Calculated properties

solid C3H9B3Cl9N3Si3 (SMILES Cl[Si](Cl)(Cl)CB1NB(C[Si](Cl)(Cl)Cl)NB(C[Si](Cl)(Cl)Cl)N1), R3c phase, molecular solid, 2 formula units in each primitive cell
functional: rev-vdW-DF2
remark: this method missed its lab check on differences between like compounds; probably too high, as the crystal has no thermal expansion or disorder
entropy change from crystal to vapour at 298 K and a pressure of 1 bar: 261 J/(mol K)

solid Cu(C5H2F7N2)2 (C5H2F7N2 has SMILES N=C(C(F)=C([NH-])C(F)(F)F)C(F)(F)F), P21/c phase, molecular solid, 4 formula units in each primitive cell
functional: rev-vdW-DF2
remark: this method missed its lab check on differences between like compounds; probably too high, as the crystal has no thermal expansion or disorder
entropy change from crystal to vapour at 298 K and a pressure of 1 bar: 237 J/(mol K)